DFT results

pyrochlore Sc2Ge2O7 by r2SCAN → ρ_calc 5.20 g cm⁻³, decomposition energy (negative if stable) -8 meV per atom, cohesive energy per atom 6.02 eV/atom
Nb2IrPtSn2 in R3m by LDA → ρ_calc 11.53 g cm⁻³, total DOS at the Fermi energy 1.34 per eV per atom